DFT results

We ran rVV10 on rhombohedral FeMg₂O₆Ru (space group #146) (R3 chemical order, 23% hetero-pairs) (remark: doubtful) and found that its maximum local spin moment is 2.693 μ_B.

When monoclinic C₈H₄N₂Se₂ (space group #14) is calculated with HSE06+D3 (remark: doubtful), the effective mass of electrons is 3.80 m₀.

When XeC2O4F2 (space group P-1) (on the lattice of XeN2O4F2) is calculated with rVV10, the ⟨dNN⟩ is 1.466 Å and the mean distance d_avg of the 2 nearest atoms from the C site is 1.172 Å.

When trigonal Cs₂F₆LiRh (space group #164) is calculated with GGA-PBEsol, the lattice constant a is 6.162 Å, the c-axis lattice parameter is 5.137 Å, the crystallographic density Dx is 4.814 g/cm^3 and the ⟨dNN⟩ is 2.210 Å.

When hexagonal GeNi₆Pt (space group #187) (spin-unpolarized) is calculated with r²SCAN, the V/N is 11 Å³/atom.

When Fe2Pt6CuAg (space group Cm) is calculated with PBEsol+SOC, the near-Fermi-level density of states (DOS, window half-width ≈ 0.2 eV) is 0.744 states/eV per atom, the maximum local spin moment is 3.057 μ_B and the max. abs. orbital moment on a single atom is 0.074 μ_B.

We ran optB88-vdW on monoclinic FeMg₅S₆ (space group #12) and found that its total magnetic moment per atom is 0.3 μB per atom.

We ran GGA-PBEsol on rhombohedral Cl₃H₄NSn (space group #146) and found that its V/N is 18 Å³/atom.

When ScTaAu8 (space group P4/m) is calculated with MACE-MPA-0 (machine-learned potential), the E_form is -0.3 eV atom⁻¹.

When α-quartz germanium oxide (space group #152) is calculated with MN12-SX (remark: doubtful), the harmonic average of the effective mass of holes over crystal directions is 2.573 m₀.

We ran r²SCAN on hexagonal neptunium mononitride (space group #186) and found that its computed electronic band gap is 0.0 eV. Experimentally, NpN (NaCl type, Fm-3m) has a band gap of 0 eV (metallic, no gap).

When rhombohedral La₂O₆PbZr (space group #155) is calculated with GGA-PBEsol, the effective mass of electrons is 1.79 m₀.

We ran BEEF-vdW on tetragonal Ag₅WZn₄ (space group #123) and found that its computed electronic band gap is 0.0 eV.

When WHf2S4Se2 (space group P3m1) is calculated with rev-vdW-DF2, the E_form is -1.2 eV atom⁻¹.

We ran RPA@r²SCAN on NaCaIrH6 (space group P4/nmm) and found that its E_form is -0.6 eV atom⁻¹.

When rhombohedral N₇Nb₂Ti₃V₂ (space group #160) (at p = 10 GPa) is calculated with r²SCAN, the lattice constant a is 2.967 Å, the c-axis lattice parameter is 51.42 Å, the crystallographic density Dx is 6.725 g/cm^3, the ⟨dNN⟩ is 2.086 Å, the shortest Nb–X distance (X in the first shell) is 2.175 Å and the distance from Nb to its farthest first-shell neighbor is 2.192 Å.

We ran GGA-PBEsol on monoclinic barium bismuth oxide (space group #12) (+3.6% shear, axes [010] and [100]) and found that its near-Fermi-level density of states (DOS, window half-width ≈ 0.2 eV) is 0.045 states/eV per atom, its ΔE vs. the undeformed cell is 2.366 meV per atom and its shear stress τ is 1.103 GPa.

We ran GGA-PBEsol on LiHg2AlSe4 (space group I-4) and found that its harmonic average of the effective mass of holes over crystal directions is 0.314 m₀, its G_Hill is 15.66 GPa, its Young's modulus E in the Hill approximation is 41.99 GPa, its elastic stiffness constant C11 is 56.80 GPa and its elastic stiffness constant C12 is 38.90 GPa.

When trigonal CoIrNi (space group #156) is calculated with GGA-PBEsol, the V/N is 12 Å³/atom.

We ran GGA-PBEsol on hexagonal BaGe₃O₄ (space group #190) and found that its E_form is -1.8 eV atom⁻¹.

When H4FeO2Cl2 (space group C2/m) (+3% uniaxial strain along [001], other dimensions held) is calculated with r²SCAN, the maximum local spin moment is 3.647 μ_B.

We ran r²SCANh on tetragonal La₂MoO₆ (space group #121) and found that its strong-absorption onset (α = 10 μm⁻¹) is 5.266 eV, its power reflection coefficient at 589 nm is 11.87 %, its 589 nm refractive index is 2.051, its optical constant k at λ = 589 nm is 0.000, its 193 nm refractive index is 2.245 and its optical constant k at λ = 193 nm is 0.455.

We ran GGA-PBEsol on tetragonal AgPdSr₂ (space group #123) and found that its V/N is 27 Å³/atom.

When rhombohedral Al₂O₆SrTi (space group #155) is calculated with GGA-PBEsol (remark: doubtful), the effective mass of electrons is 1.51 m₀.